| Crystal | Functional | Remark | Result |
|---|---|---|---|
| cubic GeTe(111) with a MgCu2(111) overlayer | r²SCAN+rVV10 | - | shortest distance across 2.47 Å; interface dipole 0.00 eV |
| SnSe2/CdPSe3 heterobilayer | r²SCAN+rVV10 with HSE06 band edges | - | electron barrier from the lower sheet into the upper -1.179 eV |
| largely disordered PtTi on amorphous HfSiO4 with 2 O/nm² between them | r²SCAN with HSE06 band edges | a learned potential made the glass; doubtful | hole barrier 4.566 eV |
| hexagonal MoS2(0001) with a Ca4P2O(001) overlayer | r²SCAN+rVV10 | - | work of separation 0.55 J/m²; shortest distance across 2.86 Å; interface dipole -1.14 eV |
| crystalline Ta3AlN4/a-Al2O3, interfacial oxygen 7 nm⁻² | r2SCAN meta-GGA | a learned potential made the glass | work function of the parted electrode 5.756 eV |
| a-Sr0.6Hf0.4O1.4 deposited on GaN | r²SCAN with hybrid band edges | a learned potential made the glass; this method failed a lab check: barrier for electrons | electron barrier 1.727 eV |
| ZrCr2 on ZnO(0001) | r2SCAN meta-GGA | - | interface energy -2.72 J/m² |
| ScSi on top of CdTe(110) | r2SCAN meta-GGA | - | interface energy -0.03 J/m² |